| Crystal | Space group | Case | Method | Remark | Result |
|---|---|---|---|---|---|
| tetragonal Nb3Mo2 intermetallic | I4/mmm | V_Mo (q = 0) center, 25-atom simulation cell | LDA | - | electronic density of states near the Fermi level (within about 0.4 eV) 0.878 states/eV per atom |
| WC-type MoN | P-6m2 | - | revTPSS | - | electronic density of states near the Fermi level (within about 0.4 eV) 0.567 states/eV per atom |
| Ti2Ru4PtAl3 | Cm | Zn substituting for Al (next to 3 Al, 8 Ru and 3 Ti), 1 in 9 | r²SCAN | - | electronic density of states near the Fermi level (within about 0.4 eV) 0.396 states/eV per atom |
| cubic iron silicide Fe3Si | Fm-3m | Mo_Fe center (next to 4 Fe and 4 Si), 16.7% Mo doping | r²SCAN | - | electronic density of states near the Fermi level (within about 0.4 eV) 0.690 states/eV per atom; spin polarization ratio near the Fermi energy -20.65 %; net spin magnetic moment per cell 10.73 μB; highest spin magnetic moment among all atomic sites 2.484 μB |
| tetragonal calcium cadmium oxide CaCdO2 | P4/mmm | - | PBEsol | - | electronic density of states near the Fermi level (within about 0.4 eV) 0.090 states/eV per atom |
| tetragonal Fe3Pt2Ni3 intermetallic | P4mm | Cu_Fe center (next to 6 Fe, 2 Ni and 4 Pt), 1/12 substitution | r²SCAN | - | electronic density of states near the Fermi level (within about 0.4 eV) 0.719 states/eV per atom; spin polarization ratio near the Fermi energy -61.72 %; net spin magnetic moment per cell 46.11 μB; highest spin magnetic moment among all atomic sites 3.271 μB |
| rhombohedral titanium palladium nitride Ti2PdN | R-3m | - | HSE06 | doubtful: the average over energy may be far from the value at the Fermi level itself, and can even change the other way | electronic density of states near the Fermi level (within about 0.4 eV) 0.447 states/eV per atom |
| orthorhombic PtCu intermetallic | Pmc2_1 | Pd_Pt center (next to 9 Cu and 3 Pt), 1/12 substitution | PBEsol | - | electronic density of states near the Fermi level (within about 0.4 eV) 0.719 states/eV per atom |
| hexagonal sodium iron sulfide Na6FeS4 | P6_3mc | - | r²SCAN | doubtful: the run may have ended in a false, metastable or unconverged electronic or spin state | electronic density of states near the Fermi level (within about 0.4 eV) 0.254 states/eV per atom; spin polarization ratio near the Fermi energy -99.99 % |
| monoclinic Zr7TaC4N4 | Pm | Hf_Zr center (site 5 of 7), 14.3% Hf doping | r2SCAN+SOC | - | electronic density of states near the Fermi level (within about 0.4 eV) 0.288 states/eV per atom |
| tetragonal cobalt copper silicide Co2CuSi2 | P4/mbm | Ga_Si center, 1/12 substitution | PBEsol | - | electronic density of states near the Fermi level (within about 0.4 eV) 0.361 states/eV per atom |
| MgRh2NiC | P4/mmm | - | optPBE-vdW | doubtful: the average over energy may be far from the value at the Fermi level itself, and can even change the other way | electronic density of states near the Fermi level (within about 0.4 eV) 0.412 states/eV per atom |